Calculated properties

crystal	system	method	eQV_zz/h (⁶⁷Zn) [MHz]	spin-up minus spin-down electron count in the atom's Voronoi cell [electrons]
B4 zinc oxide	Zn-site Al neighboring a vacancy on the Zn sublattice, charge 0, spin 1/2, about C1 symmetry, nucleus: Zn with 4 O at 1.93 to 2.00 Å, 2.0 Å from the atom with the most spin	DD-PBE0 on HSE06 geometries	17.7	0.005